Computed values

rev-vdW-DF2 run on HI(ads) on Ir(111) with an initial acetylacetonate coverage of 3.1 per nm², 1.61 nm² cell, acac: acetylacetonate (remark: the layer has a lower arrangement that the search missed; the search may have missed a lower arrangement of the layer) finished: I–H bond distance in the adsorbate = 1.63 Å
ωB97X-D3(BJ) run on reaction of MoClF5 with HCl to form MoCl2F4 and HF in the gas phase finished: reacting Mo-F bond length in reactant 1 = 1.82 Å, Mo–F Mayer bond order in the first reactant (reacting bond) = 0.98, Hirshfeld partial charge on the Mo atom of the first reactant = 1.06 e, reacting H-Cl bond distance in reactant 2 = 1.28 Å, Mayer bond index for the H-Cl bond that reacts in the second reactant = 0.99
hybrid DFT (HSE06) run on V_O near the a-ZrO2/a-Al2O3 interface, 5.2 Å into the amorphous Al2O3 from interface 1, total charge 0, reaction: the O vacancy + H2 → 2 H on its cations (remark: one path at one site in one model; not checked against measurements) finished: initial-state energy, EIS, with the lone neutral site and H2 in the gas phase as the energy zero = 0.76 eV, apparent activation energy relative to the separated neutral site and gas-phase H2 = 1.31 eV, EFS − E(site⁰) − E(H2, gas) = -0.79 eV
hybrid DFT (HSE06) run on paratellurite (TeO2), Au on the Te site, chemical potentials referenced to the elemental phases (remark: an unsure finite-size correction; not checked against measurements) finished: formation energy E_f of the defect with charge -5 for a Fermi level at the top of the valence band = 17.55 eV
LAK ΔSCF on r2SCAN geometries run on amorphous Ga-Zn oxide (Ga:Zn = 5:1), Ga atom (with a share of the trapped electrons; neighbours O at 1.85, 1.90 and 1.92 Å; nearest metal Ga at 2.45 Å; 1.62 Å from the defect) at an O vacancy with one H 2.1 Å away (charge -1; as H on metal; the missing O was bonded to 3 Ga; the metals nearest to the vacant site are Ga at 1.5 Å, Ga at 1.6 Å, Ga at 2.1 Å, Ga at 3.2 Å and Zn at 3.3 Å) (remark: not checked against measurements; a learned potential made the glass; metals trap two of the electrons; without the cell's charged background, about 0.2 eV higher per unit of positive charge) finished: core-electron binding energy shift ΔCEBE of Ga 2p from the Ga mean in the defect-free film = -0.48 eV
HSE06 + one-dimensional multiphonon theory run on rutile tin dioxide in P4_2/mnm, Ni_Sn, net spin 0 μB at charge 0 and 1 μB at charge -1, in a metastable form at charge -1 (remark: from an extrapolated curve; depends on where the coupling is taken; such values missed their lab check badly, and real capture can be far faster) finished: direct multiphonon electron capture cross-section at 300 K, charge state 0 = 2e-17 cm², direct multiphonon electron capture cross-section at 150 K, charge state 0 = 1.8e-17 cm², direct multiphonon electron capture cross-section at 450 K, charge state 0 = 2.6e-17 cm², electron trapping coefficient at 300 K via direct multiphonon emission, trap charge state 0 prior to capture = 5e-10 cm³/s, thermal activation energy of σn near 300 K, electron capture at q = 0 = 0.01 eV
RPBE on rescaled r2SCAN geometries run on vanadium disilicide (VSi2) in P6_222, free-standing 1.48 nm thick (0001) film, 7 atomic layers (remark: not checked against measurements) finished: energy per atom relative to the bulk crystal at 0 K = 0.209 eV atom⁻¹, effective surface energy γ_eff at 0 K (excess energy per nominal area) = 1.93 J/m2
PBE0-D3(BJ)/SMD//B3LYP-D4 run on the aqueous cleavage of the Sc-O bond of ScCl2(H2O)-OSc(OH)2(H2O) (a cluster model of Sc2O3) by H2O2 (keeping its O-O bond), 3 further explicit waters, etchant at 1 mol/L, a path on which the metal first binds the new group (remark: this method missed its lab check; in ωB97M-V/SMD it lies below a neighboring minimum, so is no barrier from that side; includes the metal's uptake of water; the metal may hold too few waters; forms with a further bridge, which can be much lower, were left out) finished: relative Gibbs energy of TS1 (Sc-O formation, 25 °C, separated reactants taken as zero) = -59.9 kJ mol⁻¹, G(TS2) − G(separated reactants) for H transfer at 25 °C = -83.2 kJ mol⁻¹
DFT (r2SCAN) run on aluminum nitride (AlN), nearest-neighbor B_Al–B_Al pair, charge +1, C1 symmetry, atom: the defect's B with the longer distance to its nearest N, with 4 N as neighbours finished: highest single-atom vibrational wavenumber with all other atoms frozen = 707 cm⁻¹, single-atom vibrational frequency along the axis of intermediate stiffness with all other atoms frozen = 641 cm⁻¹, lowest vibrational wavenumber from the single-atom partial Hessian (all other atoms frozen) = 572 cm⁻¹
HSE06 (partly with r2SCAN force constants) + T-matrix run on cubic boron nitride, C_i, charge -1, 1 unpaired electron (remark: not checked against measurements; the defect's scattering is probably a little low; a charged defect's resonance can depend on the cell's size; leaves out scattering by the defect's spin or reorientation; from a small supercell, whose images affect the defect strongly) finished: lowest resonant phonon-scattering frequency, sharp or broad, from the scattering phase shifts = 8.2 THz
PBEsol ΔSCF on r2SCAN+rVV10 geometries run on α-quartz SiO2(0001) with 9.7 F per nm², O atom (bonded to H and C, and to Si of the surface; donating an H bond to F) of intact adsorbed MeOH, coverage 0.70 per nm² (remark: not checked against measurements) finished: O 1s BE shift from O bonded to H and C in methanol vapor = 1.06 eV
r2SCAN with HSE06 band edges run on B-tantalum pentoxide, As_O, on the 8f site with 2 Ta neighbours at a mean 1.92 Å (remark: an unsure finite-size correction; the host's gap is unsure; this method missed its lab check) finished: ε(7+/5+) − Ev = 1.88 eV, Ec − ε(7+/5+) = 2.86 eV
hybrid DFT (HSE06) run on O_i defect in amorphous In-Ga-Zn oxide, cation ratio In:Ga:Zn = 3:1:2, at a site where it rests at charge 0 as a peroxide ion, with O bonded to Zn at 1.99 Å, In at 2.29 Å, In at 2.36 Å, and O bonded to In at 2.15 Å, In at 2.48 Å (remark: a learned potential made the glass; not checked against measurements, and a related check on crystals missed; one site in one model) finished: ε(0/2−) − Ev = 1.37 eV
DFT (r2SCAN) run on InGaZnO4 in a low-density amorphous state at 5.53 g/cm³, In atom (neighbours O at 2.07, 2.08, 2.09, 2.11 and 2.20 Å; nearest metal In at 2.98 Å; 2.6 Å from the defect) at interstitial H (charge +1; as a hydroxyl; nearest metals In at 2.5 Å, In at 2.6 Å, Ga at 2.9 Å, In at 3.2 Å and In at 3.5 Å) (remark: such values missed their lab check, which had only other elements; a learned potential made the glass) finished: C_Q(¹¹⁵In) = 203 MHz, asymmetry parameter η of the electric field gradient tensor = 0.64
HSE06 on r2SCAN geometries run on amorphous In-Zn oxide (In:Zn = 1:2), Zn atom (bonded to 4 O; 3.83 Å from the defect) at an O vacancy with two H 4.3 Å away (charge 0; as two H on metals; the missing O was bonded to 4 In; the metals nearest to the vacant site are In at 2.2 Å, In at 2.7 Å, In at 2.7 Å, In at 2.9 Å and Zn at 3.0 Å) (remark: such values missed their lab check; a learned potential made the glass; includes a lasting rearrangement of the glass; the sign means little, as η is near 1) finished: zinc-67 quadrupolar coupling C_Q = 14.3 MHz
r2SCAN+rVV10 run on a shorted capacitor of polar (Pca21) Hf0.5Zr0.5O2 (001) between W(110) electrodes, 8 cation planes thick, ordered alloy, bcc W strained to fit the film, single domain, polarization counted from cubic fluorite, with Sn in place of all the outermost cations at its top interface, polarized toward the top interface, at the interface that the polarization points away from (remark: not checked against measurements; an interface reacted) finished: N_contacts/A for O(film)–W(electrode) = 18.9 per nm², shortest O(film)–W(electrode) distance = 2.06 Å, avg. contact length, film O to electrode W = 2.17 Å, N_contacts/A for Zr(film)–W(electrode) = 13.9 per nm², shortest Zr(film)–W(electrode) distance = 2.95 Å, avg. contact length, film Zr to electrode W = 3.44 Å
DFT (r2SCAN) run on amorphous phase of In-Ga-Zn-O with 1:4:1 cation stoichiometry, O atom (bonded to 3 Ga; 3.13 Å from the defect) at interstitial H (charge -1; as a hydroxyl; nearest metals Zn at 2.7 Å, In at 2.7 Å, In at 3.1 Å, Zn at 3.2 Å and Ga at 3.3 Å) (remark: such values missed their lab check; a learned potential made the glass; metals trap two of the electrons, and in HSE06 such forms are almost never as stable as charge +1) finished: ¹⁷O C_Q = 5.53 MHz, asymmetry parameter η of the electric field gradient tensor = 0.42
r2SCAN ΔSCF run on amorphous phase of In-Ga-Zn-O with 2:3:1 cation stoichiometry, Ga atom (neighbours O at 1.79, 1.84, 1.88 and 1.89 Å; nearest metal Ga at 2.96 Å; 1.93 Å from the defect) at an O vacancy (charge +2; the missing O was bonded to 1 In and 2 Ga; nearest metals Ga at 1.9 Å, Ga at 2.3 Å, In at 2.5 Å, In at 3.0 Å and Ga at 3.2 Å) (remark: not checked against measurements; a learned potential made the glass; without the cell's charged background, about 0.2 eV higher per unit of positive charge) finished: core-electron binding energy shift ΔCEBE of Ga 2p from the Ga mean in the defect-free film = 0.36 eV
hybrid DFT (HSE06) run on wurtzite GaN in P63mc, Ca on Ga's site next to Fe on Ga's site, charge +1, spin 5/2, about Cs symmetry, nucleus: Ga with 4 N at 1.92 to 1.97 Å, 5.29 Å from the atom with the most spin (remark: the ground state is unsure; the isotropic part lacks core polarization) finished: gallium-69 contact hyperfine constant = -19.0 MHz, anisotropic part (A∥ − a_iso)/2 of the ⁶⁹Ga hyperfine interaction = 0.37 MHz
HSE06 on r2SCAN geometries run on c-Ge (Fd-3m) at a substitutional V doping level of 6.8×10²⁰ cm⁻³ (atomic fraction 1.56%), periodic array of neutral dopants, at the undoped r2SCAN lattice, no spin-orbit coupling, conduction band edge taken at L (remark: not checked against measurements) finished: doping-induced shift of the lowest sublevel of the split Ec (minority spin, ↓) = -0.005 eV, spectral weight carried by the lowest level split from the bottom of the conduction band, for minority spin = 8 %, doping-induced conduction-band-edge shift ΔEc for the second-lowest split component (minority spin) = 0.060 eV, CBM spectral weight in the second lowest of its split levels (minority spin) = 71 %, minority-spin doping-induced shift of the third-lowest split conduction band edge level = 0.340 eV, SW of the third-lowest conduction-band-edge sublevel, minority spin = 10 %
DFT (r2SCAN) run on interstitial hydrogen near the interface between HfSiO4 and Si(001), 4.1 Å into the amorphous HfSiO4 from interface 2, the lower (001) face of Si against HfSiO4, bonded to 1 O at charge +1, bonded to 1 Hf + 1 Si at charge -1 (remark: one site in one model; shallow levels aren't counted; includes a wider rearrangement of the stack) finished: single stable charge state over the full range of EF in the Si gap = 1 e
r2SCAN ΔSCF run on amorphous HfO2 between Ti3AlC(001) electrodes, O atom (bonded to 4 Hf at 2.04 to 2.56 Å; 3.2 Å from the defect's centre; 4.5 Å into the amorphous HfO2 from the electrode's outer plane) at F on O's site (1.8 Å into the amorphous HfO2 from the electrode's outer plane) in a stack (remark: atoms' shifts narrowly missed their lab check; one small model of the interface; the stack's own moments are left out; the shift's zero is unsure by a few tenths of an eV) finished: O 1s binding energy shift with respect to the average in defect-free amorphous HfO2 at 3–5.5 Å from the metal = -0.21 eV
harmonic transition-state theory on RPBE//rev-vdW-DF2 run on Al(N(CH3)2)F2* → AlF2* + N(CH3)2* on the Al-terminated NiAl(100) surface finished: log10(k1/s⁻¹), forward step, T = 200 °C = 5.9, log10(k1/s⁻¹), forward step, T = 300 °C = 7.3, log10(k1/s⁻¹), forward step, T = 400 °C = 8.3, log10 of the site-normalized backward rate constant in s⁻¹ at unit coverages, 300 °C = 8.2, log10 γ at 300 °C, γ = reaction probability per gas-surface collision = 0.0
DFT (r2SCAN) run on amorphous phase of In-Ga-Zn-O with 1:1:2 cation stoichiometry, O atom (bonded to 1 In and 3 Zn; 3.10 Å from the defect) at an O vacancy (charge +2; the missing O was bonded to 2 In and 2 Zn; nearest metals Zn at 2.3 Å, In at 2.3 Å, In at 2.4 Å, Zn at 2.9 Å and Zn at 3.2 Å) (remark: not checked against measurements; a learned potential made the glass; includes a lasting rearrangement of the glass; without the cell's charged background, about 0.2 eV higher per unit of positive charge; with the core hole its sign may differ) finished: initial-state ΔBE(O 1s) vs. the O mean in the defect-free film = 0.10 eV, initial-state O 1s core-level binding energy shift relative to the same atom in the defect-free structure = 0.24 eV
RPBE on r2SCAN geometries run on TiAlN2 in I4_1/amd, Pd_Ti, an ordered alloy (remark: not checked against measurements) finished: Pd impurity formation energy, referenced to bulk Pd and bulk Ti = 5.75 eV
RPBE on r2SCAN geometries run on rhodium silicide (RhSi) in Pnma, Ge_Rh (remark: not checked against measurements) finished: Ge impurity formation energy, referenced to bulk Ge and bulk Rh = 2.99 eV
optB88-vdW//rev-vdW-DF2 run on CH3OH on Ru(10-15) precovered with C10H14 (p-cymene) at 0.6 per nm², 1.69 nm² cell, cymene: p-cymene (remark: the same calculation in rev-vdW-DF2 missed its lab check on clean surfaces; the search may have missed a lower arrangement of the layer) finished: binding energy to the surface (negative if bound) = -0.99 eV
DFT (r2SCAN) run on amorphous phase of In-Ga-Zn-O with 2:1:2 cation stoichiometry, O atom (bonded to 3 In and 1 Ga; 2.98 Å from the defect) at an O vacancy holding one H (charge -1; as H on metal; the missing O was bonded to 3 In and 1 Zn; nearest metals In at 1.8 Å, In at 2.2 Å, Zn at 2.2 Å, In at 2.3 Å and Zn at 3.7 Å) (remark: such values missed their lab check; a learned potential made the glass; it may ionize in a larger cell; metals trap two of the electrons, and in HSE06 such forms are almost never as stable as charge +1) finished: ¹⁷O C_Q = -4.20 MHz, asymmetry parameter η of the electric field gradient tensor = 0.57
r2SCAN+rVV10 run on Ge(100)(2×1) with two H atoms per dimer (one on each Ge), etch step (*Ge)2GeI2 + HI(g) → (*Ge)GeI3 + *GeH (HI breaking the Ge-Ge back bond; once the site has reacted with 1 HI), 1.28 nm² cell finished: zero-point contribution to the activation barrier measured from the adsorbed reactant = -0.05 eV, ZPE correction to the transition-state energy relative to the separated reactants = -0.02 eV, change in zero-point energy upon adsorption, before reaction = 0.02 eV, zero-point energy correction to the reaction energy relative to the separated reactants = 0.06 eV
hybrid DFT (HSE06) run on arsenic on the aluminum site near the interface of Al2O3 on cation-terminated In0.5Ga0.5As(001), 2.1 Å into the amorphous Al2O3 from interface 1, the upper cation-terminated (001) face of In0.5Ga0.5As against Al2O3, at a site bonded to 6 O (remark: one site in one model; one charge is only metastable; includes a wider rearrangement of the stack; not converged with the cell's size; this method missed its lab check; includes rebonding) finished: ΔQ (+2/0) = 18.2 amu^½ Å
LC-ωPBE-D3(BJ)/SMD//B3LYP-D4 with no outer waters run on the aqueous conversion of [Bi(C2O4)(OH)(H2O)3] (pentagonal pyramidal, singlet, ligand bound by 2 carboxyl O) to [Bi(C2O4)(OH)(H2O)2] (square pyramidal, singlet, ligand bound by 2 carboxyl O), balanced by liquid water; ligand, in any protonation state: oxalate (remark: not checked against measurements) finished: standard Gibbs free energy change at 25 °C = -7.9 kJ mol⁻¹
DFT (r2SCAN) run on amorphous phase of In-Ga-Zn-O with 1:3:2 cation stoichiometry, Zn atom (bonded to 4 O; 2.96 Å from the defect) at an O vacancy (charge 0; the missing O was bonded to 1 Ga and 3 Zn; nearest metals Zn at 1.2 Å, Ga at 1.4 Å, Zn at 3.0 Å, Zn at 3.2 Å and Ga at 3.2 Å) (remark: such values missed their lab check; a learned potential made the glass; includes a lasting rearrangement of the glass) finished: zinc-67 quadrupolar coupling C_Q = 37.8 MHz, asymmetry parameter η of the electric field gradient tensor = 0.16